We ran r2SCAN+SOC on a (100) slab of TaPd₃ in P2₁/m, no. 11 (9.5 Å thick layer) and found that its work function is 4.79 eV.

We ran PBEsol on a (110) slab of FeCoNi₃ in I4mm, no. 107 (5.2 Å thick layer) and found that its work function is 4.91 eV.

When a (010) slab of La₂C₂O (thickness t ≈ 9 Å (ordered-cell indices), N substitution at the outermost C sites) is calculated with r2SCAN, the work function is 1.60 eV.

When the (110) surface of YTi2Ru3 in P4/mmm (8.8 Å film) is calculated with PBEsol, the work function is 4.05 eV.

When the (101) surface of Ta4W5 in I4/mmm (6.1 Å film) is calculated with PBEsol, the work function is 4.17 eV.

When a (11-20) slab of Rh₂CoAl (~8 Å thick, outermost Al replaced by Pt) is calculated with r2SCAN (remark: doubtful), the work function is 4.68 eV.

When a (001) slab of Sc₅S₂ in C2/c, no. 15 (12.4 Å thick layer) is calculated with r2SCAN, the work function is 3.37 eV.

We ran LDA on a (001) slab of PtBiS in P2₁3, no. 198 (9.4 Å thick layer) and found that its work function is 4.72 eV.